r2SCAN predicts that Fe₂CoAu (P4/nmm) has a crystal density of 11.57 g/cm3, a formation energy with respect to competing phases of 72 meV per atom, a cohesive energy Ec of 4.42 eV per atom and a DOS(EF) of 0.66 per eV per atom. r2SCAN gives KBaNiUO₆ (P4/nmm) a theoretical electronic band gap of 0.49 eV. r2SCAN+U+rVV10 predicts that Cs₂W₂O₇ (cesium ditungstate) (P1̄) has a heat of formation of -2.31 eV per atom. r2SCAN gives a (112̄3)-oriented surface of CuBe₃AlO₅ (R3̄m) (remark: may be polar) a surface energy σ of 1.71 J/m^2. HSE06 predicts that Ac2S3 (Pnma) has a theoretical Eg^dir of 1.98 eV and a theoretical SOC-corrected band gap of 1.94 eV. r2SCAN gives Nb₂CoAl₃ (P4/mmm) a modulus of elasticity in shear of 94 GPa and a tensile modulus of 235 GPa. r2SCAN predicts that Ni₅BeGa₂B₂ (P4/mbm) has a bulk modulus K of 201 GPa. r2SCAN gives Al₂Si₂O₇ (Fd3̄m) a crystal density of 4.06 g/cm3 and a cohesive energy Ec of 6.13 eV per atom. When Al2Si2O7 (metakaolinite) is measured, the density is 2.6 g/cm³ (298 K). r2SCANh gives Ga16Sn7RuO40 (P1) a heat of formation of -1.90 eV per atom. r2SCAN+rVV10 gives CdTe (cadmium(II) telluride) (P4₂/mnm) a crystal density of 5.47 g/cm3, a formation energy with respect to competing phases of 55 meV per atom and a cohesive energy Ec of 2.38 eV per atom. Experiment gives CdTe (F-43m) a cohesive energy of 96 kcal/mol (four-coordinate structure). Experiment gives CdTe (cubic, F-43m) a density of 5.86 g/cm³. r2SCAN predicts that CsKBi2Nb2WO12 (C2) has a theoretical electronic band gap of 3.91 eV. r2SCAN+rVV10 predicts that the (0001) surface of Rb4CdW2O6F6 (R-3m) has an ionisation energy of 5.99 eV.